Simulation summary

monoclinic HfO2 (P2_1/c), C_O-Si_Hf associate, O site surrounded by 4 Hf atoms averaging 2.20 Å away, m_tot(q = -1) = 1 μB, m_tot(q = -2) = 0 μB by HISS (remark: one charge is never the lowest (negative U); such barriers missed their lab check, and real ones can be far lower) -> classical electron capture barrier at charge -1 from the configuration coordinate diagram 0.40 eV, Marcus barrier for electron capture in charge state -1 0.39 eV
alpha-quartz SiO2, Vac_O-Vac_O associate, net magnetization 1 μB (q = +1), 0 μB (q = 0), metastable geometry for q = +1 by DFT-HSE06 (remark: one charge is never the lowest (negative U); the carrier changes its orbital on the way; from an extrapolated curve; such barriers missed their lab check, and real ones can be far lower) -> classical electron capture barrier at charge +1 from the configuration coordinate diagram 2.13 eV, height of the crossing point above the initial-state minimum in the configuration coordinate diagram, hole capture at q = 0 0.00 eV
monoclinic InGaZnO4 (P2/m), F_i-F_i associate, ordered cation arrangement, net magnetization 0 μB (q = 0), 1 μB (q = -1), local-minimum rather than ground-state structure for q = 0 by DD-r²SCAN (remark: a lower electronic state was found; it has rearranged away from the named sites; one charge is never the lowest (negative U); one vibration describes it poorly; such barriers missed their lab check, and real ones can be far lower) -> height of the crossing point above the initial-state minimum in the configuration coordinate diagram, hole capture at q = -1 0.42 eV
monoclinic Ga2O3, S_O-Vac_O associate, on O bonded to 3 Ga at 1.91 Å on average and O bonded to 4 Ga at 2.01 Å on average, magnetization 0 μB per cell at charge +2 and 1 μB per cell at charge +1, not the lowest-energy form at charge +1 by DFT-r2SCAN (remark: one charge is never the lowest (negative U); one charge would lose its carrier to a band; from an extrapolated curve; such barriers missed their lab check, and real ones can be far lower) -> classical electron capture barrier at charge +2 from the configuration coordinate diagram 0.17 eV, Marcus barrier for electron capture in charge state +2 0.19 eV
A-La2O3, N_O, net magnetization 1 μB (q = +6), 0 μB (q = +5), metastable geometry for q = +5 by DD-r²SCAN (remark: it has rearranged away from the named sites; one charge is never the lowest (negative U); an unsure charge correction; from an extrapolated curve; such barriers missed their lab check, and real ones can be far lower) -> classical electron capture barrier at charge +6 from the configuration coordinate diagram 2.46 eV, Marcus barrier for electron capture in charge state +6 1.88 eV
ordered Hf0.5Zr0.5O2 (Pc), Rh_Hf, net magnetization 0 μB (q = -3), 1 μB (q = -4), metastable geometry for q = -3 by DFT-r2SCAN (remark: it has rearranged away from the named sites; one charge is never the lowest (negative U); the host also self-traps holes; such barriers missed their lab check, and real ones can be far lower) -> height of the crossing point above the initial-state minimum in the configuration coordinate diagram, hole capture at q = -4 2.45 eV
sphalerite ZnTe, Sn_Zn, net spin moment: 1 μB for charge +1, 0 μB for charge 0 by DFT-HSE06 (remark: such barriers missed their lab check, and real ones can be far lower) -> classical electron capture barrier at charge +1 from the configuration coordinate diagram 0.79 eV, Marcus barrier for electron capture in charge state +1 0.79 eV, height of the crossing point above the initial-state minimum in the configuration coordinate diagram, hole capture at q = 0 0.79 eV, Marcus-theory energy barrier to hole capture, initial charge 0 0.57 eV
alpha-Al2O3 (R-3c), Mo_i, net spin moment: 2 μB for charge +2, 1 μB for charge +1 by DFT-r2SCAN (remark: from an extrapolated curve; such barriers missed their lab check, and real ones can be far lower) -> classical electron capture barrier at charge +2 from the configuration coordinate diagram 0.66 eV
diamond cubic Si (Fd-3m), Au on Si's site next to Se on Si's site, net spin 2 μB at charge +1 and 1 μB at charge 0 by HISS (remark: the spin is unsure; from an extrapolated curve; such barriers missed their lab check, and real ones can be far lower) -> classical electron capture barrier at charge +1 from the configuration coordinate diagram 0.54 eV, height of the crossing point above the initial-state minimum in the configuration coordinate diagram, hole capture at q = 0 0.34 eV
bixbyite Y2O3, Hf_Y, Y sublattice position coordinated by 6 O atoms, mean separation 2.28 Å, total spin magnetization 1 μB (charge state 0), 0 μB (charge state -1), metastable state of the 0 defect by DFT-r2SCAN (remark: such barriers missed their lab check, and real ones can be far lower) -> classical electron capture barrier at charge 0 from the configuration coordinate diagram 0.23 eV
wurtzite ZnO, As_Zn, net spin moment: 1 μB for charge +2, 0 μB for charge +1 by HISS (remark: one charge is never the lowest (negative U); one vibration describes it poorly; such barriers missed their lab check, and real ones can be far lower) -> classical electron capture barrier at charge +2 from the configuration coordinate diagram 0.02 eV, Marcus barrier for electron capture in charge state +2 0.01 eV, Marcus-theory energy barrier to hole capture, initial charge +1 0.00 eV
4H-SiC, Be_Si-Ti_Si associate, first defect on the hexagonal (h) and second on the cubic (k) Si site, net magnetic moment 1 μB when the charge is -1 and 0 μB when it is -2 by HISS (remark: the carrier changes its orbital on the way; such barriers missed their lab check, and real ones can be far lower) -> classical electron capture barrier at charge -1 from the configuration coordinate diagram 0.67 eV, Marcus barrier for electron capture in charge state -1 0.76 eV, Marcus-theory energy barrier to hole capture, initial charge -2 0.12 eV
monoclinic ZrO2 (P2_1/c), Ag_Zr, net magnetization 1 μB (q = +2), 0 μB (q = +1), metastable geometry for q = +1 by DFT-r2SCAN (remark: the same atoms are lower as another defect; one charge would lose its carrier to a band; the host also self-traps holes; from an extrapolated curve; such barriers missed their lab check, and real ones can be far lower) -> height of the crossing point above the initial-state minimum in the configuration coordinate diagram, hole capture at q = +1 0.33 eV, Marcus-theory energy barrier to hole capture, initial charge +1 0.34 eV
wurtzite GaN (P6_3mc), Cd_Ga-Cd_Ga associate, net spin moment: 1 μB for charge -1, 0 μB for charge -2 by DFT-HSE06 (remark: the pair isn't bound at some charges; from an extrapolated curve; such barriers missed their lab check, and real ones can be far lower) -> height of the crossing point above the initial-state minimum in the configuration coordinate diagram, hole capture at q = -2 0.89 eV
3C-GaP, Pt_Ga, net spin moment: 1 μB for charge 0, 0 μB for charge -1 by HISS (remark: the spin is unsure; a lower electronic state was found; from an extrapolated curve; such barriers missed their lab check, and real ones can be far lower) -> height of the crossing point above the initial-state minimum in the configuration coordinate diagram, hole capture at q = -1 0.66 eV
tetragonal SrTiO3 (I4/mcm), Cd on Ti's site, net spin 0 μB at charge 0 and 1 μB at charge -1 by HISS (remark: one charge is never the lowest (negative U); one vibration describes it poorly; depends on the cell's size; may include a distortion of the host itself; such barriers missed their lab check, and real ones can be far lower) -> classical electron capture barrier at charge 0 from the configuration coordinate diagram 0.31 eV